Relaxed structures from a DFT study of the reaction Si2H6* → SiH3SiH2* + H* on Si-terminated NbSi2(10-12) precovered with 5.2 I per nm²

They can include metastable forms and reference structures, such as a clean host or a free molecule. Learned potentials proposed many of the starting structures, and made any amorphous part.

A slab (I8Nb27Si60), relaxed in rev-vdW-DF2 with the first 45 atoms held:
95
Lattice="14.3393 0 0 -4.658 10.7008 0 0 0 27.5" pbc="T T F"
Si 10.837 1.617 6
Si 6.56 2.243 6.037
Si -0.275 5.184 6
Si 9.787 5.81 6.037
Si 2.952 8.751 6
Si -1.325 9.377 6.037
Si 13.782 0.504 6.487
Si 2.67 4.071 6.487
Si 5.897 7.638 6.487
Nb 8.364 0.541 6.881
Si 4.105 1.081 6.863
Nb 11.592 4.108 6.881
Si 7.332 4.648 6.863
Nb 0.479 7.674 6.881
Si 10.559 8.215 6.863
Nb 0.284 2.986 7.313
Nb 3.511 6.553 7.313
Nb 6.738 10.12 7.313
Nb 1.702 0.082 7.744
Nb 4.929 3.648 7.744
Nb 8.156 7.215 7.744
Si 9.119 3.031 7.763
Si -1.993 6.598 7.763
Si 1.234 10.165 7.763
Si 12.238 1.901 8.138
Si 1.126 5.468 8.138
Si 4.353 9.035 8.138
Si 6.803 2.023 8.588
Si 2.526 2.649 8.626
Si 10.03 5.59 8.588
Si 5.753 6.216 8.626
Si -1.082 9.157 8.588
Si 8.981 9.783 8.626
Si 9.748 0.911 9.076
Si -1.364 4.478 9.076
Si 1.863 8.045 9.076
Nb 4.331 0.947 9.47
Si 0.071 1.487 9.451
Nb 7.558 4.514 9.47
Si 3.298 5.054 9.451
Nb 10.785 8.081 9.47
Si 6.525 8.621 9.451
Nb 10.589 3.393 9.901
Nb -0.523 6.96 9.901
Nb 2.704 10.526 9.901
Nb 12.01 0.5 10.289
Si 5.093 3.435 10.329
Nb 0.901 4.072 10.292
Si 8.313 7.002 10.312
Nb 4.126 7.633 10.286
Si -2.802 10.555 10.319
Si 8.226 2.297 10.708
Si 11.453 5.862 10.704
Si 0.335 9.43 10.705
Si 2.685 2.411 11.24
Si 12.845 3.057 11.155
Si 1.719 6.641 11.155
Si 9.169 9.571 11.226
Si 4.955 10.194 11.153
Si 5.921 5.986 11.263
Si -2.167 8.479 11.726
Si 5.724 1.309 11.756
Si 8.951 4.88 11.763
Nb 0.293 1.361 12.029
Nb 3.498 4.963 11.999
Nb 6.75 8.522 12.002
Si 10.48 1.857 12.174
Si -0.668 5.441 12.203
Si 2.582 8.988 12.181
Nb 3.322 0.206 12.431
Nb 6.579 3.77 12.446
Nb 9.809 7.349 12.38
Nb 8.007 0.809 12.839
Nb 11.231 4.384 12.843
Nb 0.099 7.958 12.841
Si 12.3 0.365 12.914
Si 1.155 3.957 12.91
Si 4.394 7.495 12.911
Si 4.211 2.76 13.102
Si 7.462 6.338 13.137
Si -3.788 9.752 13.217
Si 8.915 3.107 13.52
Si -2.269 6.739 13.529
Si 1.017 10.249 13.517
Si -1.072 2.943 13.736
Si 2.095 6.468 13.74
Si 5.427 10.101 13.746
I 3.152 1.529 15.099
I 6.387 5.051 15.121
I 6.956 0.414 15.562
I 10.178 3.978 15.567
I -1.045 7.713 15.557
I 5.96 9.46 16.142
I -0.627 2.312 16.16
I 2.535 5.861 16.171
